First-principles data

According to ωB97M-V//r2SCAN+rVV10, Ga(tBu)3 adsorbed on α-cristobalite SiO2(101) with 4.9 single silanols per nm² (molecular adsorption, coverage 0.61 nm⁻²) (remark: the same calculation in r2SCAN+rVV10 missed its lab check) has an adsorption energy, negative when adsorption is favourable of -1.24 eV.
At the rev-vdW-DF2 level, SiH3Cl adsorbed on Si-terminated ZrSi2(021) (axes c < a < b) (remark: this method missed its lab check) shows a surface binding energy of the adsorbate, Eb (negative if bound) of -0.50 eV and a ΔEf (vs. SiH4(g), HCl(g), H2(g)) of -1.26 eV.
At the r2SCAN+rVV10 level, aniline adsorbed on Mo(110), with half a layer of O in threefold hollows (2×1) (coverage 0.89 per nm², intact) (remark: not checked against measurements) shows an adsorption energy, negative when adsorption is favourable of -1.38 eV.
At the r2SCAN+rVV10 level, an atomic N adsorbate on a bare monoclinic ZrO2(-111) slab (0.75 adsorbates per nm²) (remark: not checked against measurements; a bond of the surface opens) shows an adsorption energy, negative when adsorption is favourable of -2.07 eV and an adsorption energy relative to ½ N2 of 2.72 eV.
At the optB88-vdW//rev-vdW-DF2 level, PH3 adsorbed on Si-terminated PtSi(011) (axes b < a < c) (remark: the same calculation in rev-vdW-DF2 missed its lab check) shows a surface binding energy of the adsorbate, Eb (negative if bound) of -0.75 eV.
At the HSE06-D3//r2SCAN+rVV10 level, Cl* on clean Ge(100) (asymmetric-dimer p(2×2) phase) (0.78 adsorbates per nm²) (remark: the same calculation in r2SCAN+rVV10 missed its lab check) shows an adsorption energy, negative when adsorption is favourable of -3.37 eV and an adsorption energy relative to ½ Cl2 of -2.05 eV.
At the r2SCAN+rVV10 level, the SiH3/NiAl(110) adsorption system with a bare substrate (molecular adsorption, coverage 1.08 nm⁻²) (remark: this method missed its lab check) shows an adsorption energy, negative when adsorption is favourable of -2.77 eV.
At the r2SCAN+rVV10 level, HNEt2 adsorbed on bare TiN(100) (molecular adsorption, coverage 0.86 nm⁻²) (remark: this method missed its lab check) shows an adsorption energy, negative when adsorption is favourable of -1.15 eV.
At the RPBE-D3//r2SCAN+rVV10 level, RuO4 adsorbed on bare α-MoO3(010) (coverage 0.77 per nm², intact) (remark: not checked against measurements) shows an adsorption energy, negative when adsorption is favourable of -0.32 eV.
According to rev-vdW-DF2, Ru(acac)3 on Ru(0001) precovered with 12.6 × 10¹⁴ Si atoms/cm² (1.59 nm² cell, acac: acetylacetonate) (remark: this method missed its lab check on clean surfaces; the surface itself rearranges; an adsorbed state may be short-lived; the layer has a lower arrangement that the search missed; the search may have missed a lower arrangement of the layer) has a surface binding energy of the adsorbate, Eb (negative if bound) of -0.87 eV.
According to r2SCAN+rVV10, YCp3 adsorbed on hydroxylated α-Al2O3(0001), with 15.3 bridging OH per nm² (coverage 0.73 per nm², intact) (remark: not checked against measurements) has an adsorption energy, negative when adsorption is favourable of -0.93 eV.
According to rev-vdW-DF2, SiCl3N(C(CH3)(NCH(CH3)2))(CH(CH3)2) adsorbed on the Si termination of CoSi2(111) (remark: this method missed its lab check; a lower, chelated state may have been missed) has a surface binding energy of the adsorbate, Eb (negative if bound) of -0.35 eV and a ΔE_form against gas-phase CH4, NH3, SiH4, HCl and H2 of 3.37 eV.
According to RPBE-D3//r2SCAN+rVV10, BMe3 adsorbed on bare Si(100), with buckled dimers (p(2×2)) (molecular adsorption, coverage 0.85 nm⁻²) (remark: the same calculation in r2SCAN+rVV10 missed its lab check; at best metastable, as a reacted form is lower in r2SCAN+rVV10) has an adsorption energy, negative when adsorption is favourable of -0.54 eV.
At the optB88-vdW//rev-vdW-DF2 level, atomic Cl adsorbed on Si-terminated MnP-type RhSi(011) (axes b < a < c) precovered with 3.8 (Cp) per nm² (supercell area of 1.58 nm²) (remark: the same calculation in rev-vdW-DF2 missed its lab check on clean surfaces; the layer rearranges into a higher form than its reference, and a lower one may exist; the search may have missed a lower arrangement of the layer) shows a surface binding energy of the adsorbate, Eb (negative if bound) of -3.08 eV.
According to RPBE-D3//r2SCAN+rVV10, SiMe3Cl adsorbed on a free monolayer of WS2 (molecular adsorption, coverage 0.72 nm⁻²) (remark: not checked against measurements) has an adsorption energy, negative when adsorption is favourable of -0.45 eV.
At the RPA@PBEsol//r2SCAN+rVV10 level, AlCl3 on chlorinated monoclinic HfO2(-111) with 2.3 singly coordinated (terminal) and 6.9 bridging Cl per nm² (molecular adsorption, coverage 0.76 nm⁻²) (remark: not checked against measurements; counts from the monomer, though the vapour can be largely dimers) shows an adsorption energy, negative when adsorption is favourable of -0.87 eV.
According to r2SCAN+rVV10, the SiH4 adsorption complex on an isolated two-dimensional WSe2 single layer (molecular adsorption, coverage 0.66 nm⁻²) (remark: not checked against measurements) has an adsorption energy, negative when adsorption is favourable of -0.18 eV.
According to RPBE-D3//r2SCAN+rVV10, AlMe2Cl adsorbed on a free monolayer of MoSe2 (coverage 0.66 per nm², intact) (remark: not checked against measurements; counts from the monomer, though the vapour can be largely dimers) has an adsorption energy, negative when adsorption is favourable of -0.66 eV.
According to RPBE-D3//r2SCAN+rVV10, the β-Si3N4(0001) surface bearing 6.0 OH and 6.0 NH per nm², with adsorbed SiCl4 (molecular adsorption, coverage 0.67 nm⁻²) (remark: not checked against measurements; the surface is metastable, as it has a lower form) has an adsorption energy, negative when adsorption is favourable of -0.37 eV.
According to rev-vdW-DF2//r2SCAN+rVV10, Mo(C6H6)2/hydroxylated anatase TiO2(001), terminal OH density 4.7 nm⁻² (molecular adsorption, coverage 0.78 nm⁻²) (remark: not checked against measurements; its spin isn't that in which it was relaxed; the gap nearly closes, so it's sensitive to the cell and method; the real surface's reconstruction is left out) has an adsorption energy, negative when adsorption is favourable of -1.12 eV.
According to rev-vdW-DF2, SiH2 adsorbed on bare Co(0001) (coverage 1.19 per nm², intact) (remark: the same calculation in r2SCAN+rVV10 missed its lab check) has an adsorption energy, negative when adsorption is favourable of -3.83 eV.
According to RPBE//rev-vdW-DF2, cyclo[CH2CH2CH2CH2CH2CH2] adsorbed on Si-terminated tetragonal WSi2(112) (remark: the same calculation in rev-vdW-DF2 missed its lab check) has a surface binding energy of the adsorbate, Eb (negative if bound) of 0.25 eV and a ΔEf [CH4(g)/H2(g) reference] of 4.96 eV.
At the optB88-vdW level, SiMe4 adsorbed on bare C54-TiSi2(001) (molecular adsorption, coverage 0.64 nm⁻²) (remark: not checked against measurements; the thin slab distorts; the surface is metastable, as it has a lower form) shows an adsorption energy, negative when adsorption is favourable of -0.73 eV.
At the RPBE-D3//r2SCAN+rVV10 level, Si(OEt)4 adsorbed on bare Si0.5Ge0.5(100), with buckled dimers (p(2×2)) (molecular adsorption, coverage 0.82 nm⁻²) (remark: the same calculation in r2SCAN+rVV10 missed its lab check; one random arrangement of the alloy) shows an adsorption energy, negative when adsorption is favourable of -1.13 eV.
At the r2SCAN+rVV10//rev-vdW-DF2 level, Al(CH3CH(CH2)CH3)Br2/Al3Ta(110) (Al-terminated) (remark: the same calculation in rev-vdW-DF2 missed its lab check) shows a surface binding energy of the adsorbate, Eb (negative if bound) of -2.34 eV and an energy of formation from Al(s), HBr(g), CH4(g) and H2(g) of -1.70 eV.
According to ωB97M-V//r2SCAN+rVV10, GeH4(ads) on bare β-phase Ga2O3(010) (molecular adsorption, coverage 0.73 nm⁻²) (remark: not checked against measurements; the surface is metastable, as it has a lower form; at best metastable, as a reacted form is lower in r2SCAN+rVV10) has an adsorption energy, negative when adsorption is favourable of -0.65 eV.
According to optB88-vdW//rev-vdW-DF2, HI(ads) on RuAl(100) with Al termination (remark: the same calculation in rev-vdW-DF2 missed its lab check) has a surface binding energy of the adsorbate, Eb (negative if bound) of -0.40 eV.
At the RPBE//rev-vdW-DF2 level, F(ads) on RhAl(110), Al/Rh-terminated (remark: the same calculation in rev-vdW-DF2 missed its lab check) shows a surface binding energy of the adsorbate, Eb (negative if bound) of -4.29 eV and a ΔEf [HF(g)/H2(g) reference] of -0.61 eV.
According to r2SCAN+rVV10, HBr on clean Ta(110) (molecular adsorption, coverage 0.81 nm⁻²) (remark: this method missed its lab check; at best metastable, as a reacted form is lower in r2SCAN+rVV10) has an adsorption energy, negative when adsorption is favourable of -0.44 eV.
According to HSE06-D3//r2SCAN+rVV10, B2H6 adsorbed on 4H-SiC(0001), with one H on each top Si atom (coverage 1.02 per nm², intact) (remark: not checked against measurements) has an adsorption energy, negative when adsorption is favourable of -0.23 eV.
According to ωB97M-V//r2SCAN+rVV10, Hf(NMe2)4 adsorbed on bare bixbyite In2O3(111) (molecular adsorption, coverage 0.56 nm⁻²) (remark: not checked against measurements) has an adsorption energy, negative when adsorption is favourable of -3.50 eV.
At the RPBE-D3//r2SCAN+rVV10 level, HCl(ads) on diamond(111) with one C–H bond per topmost C atom (molecular adsorption, coverage 1.14 nm⁻²) (remark: not checked against measurements) shows an adsorption energy, negative when adsorption is favourable of -0.15 eV.